Simulation summary

At the r2SCAN on HSE06 geometries level, a nearest-neighbor Si_Hf–N_O pair in monoclinic HfO2 (charge +2, spin 1/2, on the O site with 3 Hf at a mean 2.08 Å, about C1 symmetry, nucleus: O with 1 Si at 1.71 Å and 2 Hf at 2.15 to 2.19 Å, 2.38 Å from the atom with the most spin) (remark: in a test radical the isotropic part was over 25% off the all-electron value) shows a Fermi contact hyperfine coupling a_iso of ¹⁷O of -26.1 MHz and an anisotropic ¹⁷O hyperfine coupling constant b (A∥ = a + 2b) of -7.53 MHz.

According to HSE06, a nearest-neighbor V_Si–F_O pair in α-quartz SiO2 in #154 (charge -2, spin 1/2, about C1 symmetry, nucleus: O with 1 Si at 1.58 Å, 2.29 Å from the atom with the most spin) (remark: HSE06, which gave the structure, may spread the hole too far) has a Fermi contact hyperfine coupling a_iso of ¹⁷O of -121 MHz, an anisotropic ¹⁷O hyperfine coupling constant b (A∥ = a + 2b) of -49.3 MHz, a ¹⁷O C_Q of -5.73 MHz, an EFG asymmetry parameter η of 0.72, a Voronoi spin population of the atom of 0.316 electrons and a s-orbital spin population in the atom's PAW sphere of 0.017 electrons.